| crystal | symmetry | theory | r2SCAN Boltzmann-transport lattice thermal conductivity κl along the best-conducting direction at 300 K [W/(m·K)] |
|---|---|---|---|
| ordered InAs0.75P0.25 | P-43m, #215 | r2SCAN+rVV10 | 29.28 |